Compound	Symmetry	System	Theory	Remark	Result
low-density a-InGaZnO₄ (ρ = 5.24 g/cm³)	-	Ga atom (bonded to 4 O; 3.80 Å from the defect) at an O vacancy holding one H (charge +1; as H on metal; the missing O was bonded to 1 In, 1 Ga and 1 Zn; nearest metals In at 2.1 Å, Zn at 2.4 Å, Ga at 3.3 Å, In at 3.5 Å and Zn at 3.7 Å)	HSE06 on r2SCAN geometries	such values missed their lab check; a learned potential made the glass; includes a lasting rearrangement of the glass; the sign means little, as η is near 1	nuclear quadrupole coupling constant C_Q of ⁷¹Ga -13.6 MHz
Ga,F-codoped polar orthorhombic ZrO₂ (Pca2₁) with Ga on 3.12% of cation sites and F on 1.56% of anion sites	-	stress-free, one quasi-random Zr31GaO63F cell	r2SCAN+rVV10	not checked against measurements	Hill bulk modulus, BH 203 GPa; polycrystalline shear modulus in the Hill approximation 104 GPa
pair of neutral Mn and Tc atoms in vacuum	-	lowest electronic state found, positive if the Tc end is positive	scalar-relativistic r2SCAN	-	dipole moment with the atoms 0.25 Å apart -0.73 D; dipole moment with the atoms 0.3 Å apart 3.25 D; dipole moment with the atoms 0.35 Å apart 1.82 D; dipole moment with the atoms 0.4 Å apart 0.40 D; dipole moment with the atoms 0.45 Å apart -0.74 D; dipole moment with the atoms 0.5 Å apart 0.30 D
SrMgPt	Pnma	r2SCAN structure, axes b < a < c	HSE06 + Boltzmann transport with a constant mean free path	not checked against measurements	transverse orbital magnetoresistance Δρ/ρ at Bλ = 100 T nm (averaged over three axes) 2.5 %; transverse orbital magnetoresistance Δρ/ρ at Bλ = 1000 T nm (averaged over three axes) 53 %; ordinary (orbital) longitudinal magnetoresistance averaged over three axes at a field–mean-free-path product of 100 T nm 0.93 %; ordinary (orbital) longitudinal magnetoresistance averaged over three axes at a field–mean-free-path product of 1000 T nm 13 %
polar Pca2₁ phase of HfO₂ with 3.12 cat.% Ca and compensating vacancies on 1.56% of O sites	-	stress-free, one quasi-random Hf31CaO63 cell, uniform polarization reversal with oxygen crossing the cation planes, through Pbcm	DFT (LDA)	not checked against measurements	ΔEsw (switching barrier) 164.6 meV per formula unit; energy offset of the reversed-polarization state from the starting state, without dopant migration -0.1 meV per formula unit; c-axis spontaneous polarization, half the polarization change on switching 66.1 μC cm⁻²
gas-phase dissociative electron attachment e⁻ + GaH2(OMe) → GaH(OMe) + H⁻	-	-	r2SCAN-D4//ωB97X-D3(BJ)	not checked against measurements	reaction threshold energy from thermochemistry at 0 K 2.56 eV
pair of neutral Ca and Ga atoms in vacuum	-	lowest electronic state found, head-on collision, by centre-of-mass energy	scalar-relativistic Hartree-Fock	not checked against measurements	minimum interatomic separation R_min in a collision at 1000 eV 0.522 Å; minimum interatomic separation R_min in a collision at 3000 eV 0.353 Å
CuAl₂	I4/mcm	jump of one matrix aluminum atom into an adjacent vacant aluminum site, 3.07 Å jump with fractional vector -0.32, 0, -0.5	RPBE + a wind-force scattering model	the same calculation in r2SCAN missed its lab check	wind effective valence times resistivity, K, with the current parallel to the atomic jump (negative sign for a wind force along the electron flow) -103 μΩ·cm
loss of CO from Rh(CO)₄ to give Rh(CO)₃ in the gas phase	-	-	B2GP-PLYP-D3(BJ)//ωB97X-D3(BJ)	not checked against measurements	bond cleavage energy at 0 K 1.05 eV
amorphous InGaZnO_x (In/Ga/Zn molar ratio 2/1/3)	-	In atom (bonded to 5 O; to 6 O without the defect; 2.19 Å from the defect) at an O vacancy (charge +2; the missing O was bonded to 2 In and 1 Zn; nearest metals Zn at 2.1 Å, In at 2.2 Å, In at 2.3 Å, In at 3.3 Å and Zn at 3.5 Å)	DFT-r2SCAN	not checked against measurements; a learned potential made the glass; without the cell's charged background, about 0.2 eV higher per unit of positive charge; with the core hole its sign may differ	ΔEB(In 1s, initial state) with respect to the pristine-film In average 0.67 eV; defect-induced initial-state shift in the In 1s binding energy of the same atom 0.81 eV
S substituting for Co at the coincidence interface of Si-terminated CoSi2(111) with two sheets of graphene	-	one solute atom per 1.10 nm², matched at 3:7 surface cells, rotated by 10.9°, graphene strained by 0.1% and 0.1%	rev-vdW-DF2	the same calculation in r2SCAN missed its lab check; an idealized interface, with no sites tried inside the graphene	change in ideal cleavage energy per impurity atom with the impurity staying on graphene (Rice–Wang, negative if weakening) 3.78 eV
SiF₂ adsorbate on CoSi₂(111), Si-terminated	-	-	r2SCAN+rVV10//rev-vdW-DF2	the same calculation in rev-vdW-DF2 missed its lab check on binding energies	ΔG of adsorption at 200 °C and a pressure of 10 Pa, harmonic adsorbate model -1.27 eV; ΔG of adsorption at 300 °C and a pressure of 10 Pa, harmonic adsorbate model -1.02 eV; ΔG of adsorption at 400 °C and a pressure of 10 Pa, harmonic adsorbate model -0.77 eV
SiF-Si bond cleavage on model Si(111) (corner of a Si10 cage, H caps, etchant: HF₂⁻, solvent: water)	-	3 further explicit waters, etchant at 1 mol/L, associative path	ωB97M-V/C-PCM//B3LYP-D4	this method missed its lab check; the change with temperature is unreliable	lg(k/s⁻¹) per bond from Eyring theory at 80 °C and c(etchant) = 1 mol/L -1.8
gas-phase reaction InMe2Ph → InMe2 + Ph	-	-	PBE0-D3(BJ)	not checked against measurements	bond dissociation enthalpy (BDE) at 298 K 298.0 kJ mol⁻¹; ΔS of reaction at T = 298 K and p = 1 bar 177 J/(mol K)
decomposition of surface-bound CH₃C(CH₃)OH to surface-bound CH₃C(CH₂)OH and hydrogen adatom on Mo(110)	-	-	harmonic transition-state theory on r2SCAN+rVV10//rev-vdW-DF2	the same calculation in rev-vdW-DF2 missed its lab check on barriers	log10(k1/s⁻¹), forward step, T = 200 °C 10.8; log10(k1/s⁻¹), forward step, T = 300 °C 11.2; log10(k1/s⁻¹), forward step, T = 400 °C 11.5; log10 of the reverse rate constant in s⁻¹ at 300 °C, per site at unit coverages 2.3
Al	Fm3̄m	S substituting for Al at an intrinsic stacking fault (ISF) on (111)	r2SCAN (VASP)	-	ΔV_rel at a site remote from the fault plane 5.3 Å^3
Nb_6 on 2D hexagonal BN (monolayer)	-	unreacted with the surface	DFT-PBEsol	the same calculation in r2SCAN+rVV10 missed its lab check	energy of the heaped or upright form less the flat-lying form -1.21 eV
gas-phase reaction SiHMe3 → SiMe2 + CH4	-	-	PBE0-D3(BJ)	the same calculation in ωB97M-V missed its lab check	enthalpy of activation, ΔH‡, at T = 298 K for one step 304.3 kJ mol⁻¹; entropy of activation at 298 K and 1 bar (one step) 13 J/(mol K)
an isolated pair of neutral Ti and Os atoms	-	lowest electronic state found, classical scattering by the repulsive part of the potential, by centre-of-mass energy	scalar-relativistic ωB97M-V	not checked against measurements	transport cross section at 100 eV 3.89 Å²; transport cross section at 300 eV 2.60 Å²; transport cross section at 1000 eV 1.51 Å²; transport cross section at 3000 eV 0.815 Å²
the reaction CO2* → CO* + O* on Si-terminated tetragonal MoSi2(112) precovered with 12.1 O per nm²	-	1.24 nm² cell	r2SCAN+rVV10//rev-vdW-DF2	the same calculation in rev-vdW-DF2 missed its lab check on clean surfaces' barriers; the surface itself rearranges; the layer rearranges into a higher form than its reference, and a lower one may exist; the layer has a lower arrangement that the search missed; the barrier may be too high, as the path starts above the reactants' lowest state; may include a further rebuilding of the surface	reverse reaction barrier with respect to separately adsorbed products 1.97 eV
an isolated pair of neutral P and Os atoms	-	lowest electronic state found, relative to the separate atoms	scalar-relativistic CCSD(T)	not checked against measurements; lacks spin-orbit coupling, which matters here	interatomic potential at 0.9 Å 196.3 eV; interatomic potential at 1 Å 121.3 eV; interatomic potential at 1.1 Å 74.53 eV; interatomic potential at 1.2 Å 45.74 eV; interatomic potential at 1.3 Å 27.59 eV; interatomic potential at 1.4 Å 15.20 eV
α-quartz SiO2(0001) with 9.7 geminal silanols per nm²	-	C atom (in C12H31N4W; bonded to 3 H and N; C-N 1.45 Å; one of 2 alike) of reacted W(NtBu)2(NMe2)2 (turned into C12H31N4W (with H from the slab, on O)), coverage 0.70 per nm²	PBEsol ΔSCF on r2SCAN+rVV10 geometries	not checked against measurements; other products may be lower	core-level C 1s binding-energy shift (relative to C bonded to 3 H and N in gaseous W(NtBu)2(NMe2)2) -0.32 eV
wurtzite GaN containing 8.33 at.% indium relative to total cations	-	stress-free, one quasi-random Ga44In4N48 cell, single domain	DFT (LDA)	the same calculation in r2SCAN+rVV10 missed its lab check	d33 3.1 pm/V; d31 -1.6 pm/V; d15 -3.7 pm/V; effective piezoelectric coefficient d33,f of a clamped film along c 2.21 pm/V
monoclinic HfO₂(010) sandwiched between TiN(001) electrodes	-	O vacancy (4.2 Å into the monoclinic HfO2(010) from the electrode's outer plane; nearest its centre are O at 2.0 Å, Hf at 2.2 Å and O at 2.2 Å) in a stack	PBEsol on r2SCAN geometries	atoms' shifts narrowly missed their lab check; one small model of the interface; the stack has a lower, rebuilt form; atoms move off their sites	defect-induced initial-state O 1s core-level shift for one atom 2.0 Å from the defect center 0.42 eV; defect-induced initial-state Hf 4f core-level shift for one atom 2.2 Å from the defect center -0.08 eV; defect-induced initial-state O 1s core-level shift for one atom 2.2 Å from the defect center 0.37 eV; defect-induced initial-state Hf 4f core-level shift for one atom 2.4 Å from the defect center -0.12 eV; defect-induced initial-state O 1s core-level shift for one atom 2.5 Å from the defect center -0.86 eV; defect-induced initial-state O 1s core-level shift for one atom 2.7 Å from the defect center 0.04 eV
clean GaAs(110)	-	surface As atom (bonded to Ga, and to 2 O of the adsorbate; 1.4 Å above the adsorbate-free surface's top heavy atom) beside reacted O3 (split into O2 (on As and Ga) and O (on Ga)), coverage 0.74 per nm²	r2SCAN ΔSCF on r2SCAN+rVV10 geometries	its lab check passed, but had no case like this; other products may be lower; less sure, as electrons probably drifted into a level that the hole pulls down	As 3d5/2 CLS relative to the substrate component 1.90 eV; core-hole screening contribution to the As 3d5/2 BE shift relative to the substrate signal 0.28 eV
the gas-phase dissociative ionization e⁻ + BiF → Bi⁺ + F + 2 e⁻	-	-	r2SCAN-D4//ωB97X-D3(BJ)	not checked against measurements; an atom's spin-orbit lowering may be too small	reaction threshold energy from thermochemistry at 0 K 11.46 eV
RhI* -> Rh* + I* on RhAl(110) terminated by both Al and Rh	-	-	harmonic transition-state theory on RPBE//rev-vdW-DF2	-	log10(k1/s⁻¹), forward step, T = 200 °C 9.1; log10(k1/s⁻¹), forward step, T = 300 °C 9.6; log10(k1/s⁻¹), forward step, T = 400 °C 10.0; log10 of the reverse rate constant in s⁻¹ at 300 °C, per site at unit coverages 9.9
the reaction RuH(PF2)(PF3)* → RuH(PF3)* + PF2* on Ru(0001)	-	-	rev-vdW-DF2	this method missed its lab check; the barrier may be too low, as DFT didn't follow the whole path; an earlier saddle may be higher	reaction barrier measured from the adsorbed reactant 0.71 eV
layered hexagonal (held flat) ZnO with Mg on 4.17% of the cation sites	-	stress-free, one quasi-random Zn46Mg2O48 cell	r2SCAN+rVV10	-	V per cation 22.39 Å^3; c/a axial ratio 1.297
hydroxylated m-HfO₂(1̄11) slab with 2.3 singly coordinated and 2.3 bridge-bonded OH groups per nm² of surface	-	O atom (bonded to H and C, and to Hf of the surface; donating an H bond to O) of intact adsorbed acetylacetone (enol), coverage 0.76 per nm²	r2SCAN ΔSCF on r2SCAN+rVV10 geometries	not checked against measurements; at best metastable, as a reacted form is lower; a bond of the surface opens	core-level O 1s binding-energy shift (relative to O bonded to H and C in gaseous Hacac) -1.28 eV; initial-state part of the O 1s shift (relative to O bonded to H and C in gaseous Hacac) 0.11 eV; final-state (screening) part of the O 1s shift (relative to O bonded to H and C in gaseous Hacac) -1.39 eV
gaseous RhCl4	-	name: rhodium tetrachloride	binary-encounter-Bethe (BEB) theory on Hartree-Fock orbitals with an ωB97M-V threshold	not checked against measurements; its ionization threshold is unsure; Hartree-Fock's electronic state may differ from DFT's	total electron ionization cross section at 12 eV 0.0930 Å²; total electron ionization cross section at 15 eV 1.33 Å²; total electron ionization cross section at 20 eV 4.88 Å²; total electron ionization cross section at 30 eV 9.99 Å²; total electron ionization cross section at 50 eV 14.4 Å²; total electron ionization cross section at 70 eV 15.4 Å²
P42/nmc tetragonal ZrO₂, Ca on 6.25% of cation sites, compensating O vacancies on 3.12% of O sites	-	stress-free, one quasi-random Zr30Ca2O62 cell	DFT-r2SCAN	the same calculation in r2SCAN+rVV10 missed its lab check; the tetragonal cell is distorted, and is tetragonal only on average; the cell is held, and may deform if free; functionals disagree widely	mean static dielectric constant at fixed strain 56.9; lowest principal static dielectric constant at constant strain 26.4; middle eigenvalue of the static dielectric tensor at fixed strain 47.6; maximum principal static dielectric constant, strain-clamped 96.8